First-principles data

crystal, symmetry, system, method, remark, result
reaction Ru(C6H6)(chd)* → Ru(cyclo[CH2CHCHCHCHCH])(C6H6)* + H* on Ru(0001) precovered with 5.0 O per nm², -, "1.59 nm² cell, chd: 1,3-cyclohexadiene", harmonic transition-state theory on RPBE//rev-vdW-DF2, "any barrier to entering the layer is left out; may be too fast, as any rise to the separated fragments isn't counted", "common logarithm of the reaction probability per surface collision from the gas phase at 300 °C, layer blocking not included -18.1"
SiClCH₂CHCH₂* → SiCH₂CHCH₂* + Cl* step on the Ni-terminated δ-Ni₂Si(100) slab (axes b < a < c), -, -, RPBE//rev-vdW-DF2, -, "forward barrier E_a,fwd, referenced to the adsorbed reactant 0.36 eV"
MoZn₆, "Fm-3m, no. 225", -, r2SCAN+rVV10//rev-vdW-DF2, only collinear orders in a small cell were searched, total magnetic moment per formula unit 0.28 μB; largest local moment 0.26 μB
clean NiO(100), -, "reaction Ni(HCOO)* + HCOOH(g) → Ni(HCOO)2* + H* (on O) at a top Ni atom (originally bonded to 5 O), 1.38 nm² cell", rev-vdW-DF2//r2SCAN+rVV10, not checked against measurements, ligand uptake energy (negative = exothermic) -0.78 eV